{"compound": "amorphous InGaZnO_x (In/Ga/Zn molar ratio 1/3/2)", "system": "Ga atom (bonded to 4 O; 2.95 Å from the defect) at interstitial H (charge +1; as a hydroxyl; nearest metals Ga at 2.4 Å, Zn at 2.5 Å, Zn at 2.8 Å, Zn at 2.9 Å and Zn at 2.9 Å)", "method": "LAK on r2SCAN geometries", "remark": "such values missed their lab check; a learned potential made the glass", "⁷¹Ga quadrupole coupling constant (C_Q) [MHz]": 25.8}
{"compound": "a-InGaZnO4 (cooling rate 3 K/ps)", "system": "Ga atom (bonded to 5 O at 1.90 to 2.02 Å), quenched structure 8, no defects", "method": "HSE06 on r2SCAN geometries", "remark": "such values missed their lab check; a learned potential made the glass", "⁷¹Ga quadrupole coupling constant (C_Q) [MHz]": 10.4}
{"compound": "amorphous oxide of In and Ga in the atomic ratio 1:2", "system": "Ga atom (bonded to 5 O at 1.89 to 2.06 Å), quenched structure 1, no defects", "method": "HSE06 on r2SCAN geometries", "remark": "such values missed their lab check; a learned potential made the glass", "⁷¹Ga quadrupole coupling constant (C_Q) [MHz]": -21.2}
{"compound": "amorphous In-Ga oxide (In:Ga = 1:5)", "system": "Ga atom (bonded to 5 O; 3.75 Å from the defect) at interstitial H (charge -1; as a hydroxyl; nearest metals Ga at 2.5 Å, Ga at 2.5 Å, Ga at 2.7 Å, Ga at 3.0 Å and Ga at 3.1 Å)", "method": "r2SCAN", "remark": "such values missed their lab check; a learned potential made the glass; metals trap two of the electrons, and in HSE06 such forms are almost never as stable as charge +1; includes a lasting rearrangement of the glass", "⁷¹Ga quadrupole coupling constant (C_Q) [MHz]": -8.3, "asymmetry ηQ of the quadrupole coupling tensor": 0.21}
{"compound": "am-Ga2O3", "system": "Ga atom (bonded to 6 O; 2.50 Å from the defect) at interstitial H (charge +1; as a hydroxyl; nearest metals Ga at 2.4 Å, Ga at 2.5 Å, Ga at 2.6 Å, Ga at 2.6 Å and Ga at 2.7 Å)", "method": "HSE06 on r2SCAN geometries", "remark": "such values missed their lab check; a learned potential made the glass", "⁷¹Ga quadrupole coupling constant (C_Q) [MHz]": 9.2}
{"compound": "amorphous InGaZnO_x (In/Ga/Zn molar ratio 1/3/6)", "system": "Ga atom (bonded to 4 O; 3.89 Å from the defect) at interstitial H (charge -1; as H on metal; nearest metals Zn at 1.6 Å, Zn at 1.7 Å, Ga at 2.3 Å, Zn at 2.9 Å and Zn at 3.0 Å)", "method": "r2SCAN", "remark": "such values missed their lab check; a learned potential made the glass; usually not the lowest form at this charge; the sign means little, as η is near 1", "⁷¹Ga quadrupole coupling constant (C_Q) [MHz]": -22.1, "asymmetry ηQ of the quadrupole coupling tensor": 0.92}
{"compound": "amorphous oxide of Ga and Zn in the atomic ratio 2:1", "system": "Ga atom (bonded to 4 O; 3.65 Å from the defect) at an O vacancy holding one H (charge +1; as H on metal; the missing O was bonded to 2 Ga and 2 Zn; nearest metals Ga at 1.8 Å, Zn at 2.1 Å, Ga at 2.4 Å, Zn at 2.6 Å and Ga at 3.4 Å)", "method": "r2SCAN", "remark": "such values missed their lab check; a learned potential made the glass", "⁷¹Ga quadrupole coupling constant (C_Q) [MHz]": 17.4, "asymmetry ηQ of the quadrupole coupling tensor": 0.54}
{"compound": "amorphous oxide of Ga and Zn in the atomic ratio 5:1", "system": "Ga atom (bonded to 4 O; 3.93 Å from the defect) at an O vacancy (charge 0; the missing O was bonded to 3 Ga; nearest metals Ga at 1.6 Å, Ga at 1.6 Å, Ga at 2.3 Å, Ga at 3.3 Å and Ga at 3.7 Å)", "method": "r2SCAN", "remark": "such values missed their lab check; a learned potential made the glass", "⁷¹Ga quadrupole coupling constant (C_Q) [MHz]": 16.4, "asymmetry ηQ of the quadrupole coupling tensor": 0.71}